At the rVV10 level, monoclinic MgZn₂Cl₆ (C2/m) shows a ΔE_f of -1.5 eV/atom.